Computed values

Calculations on the reaction Mo(PhMe)2(g) + 20 CH3CH(CH3)OH(g) → Mo(s) + 20 CH3C(CH3)O(g) + 14 CH4(g) with CCSD(T) with measured sublimation enthalpies yield a 298 K reaction enthalpy of -1.22 eV.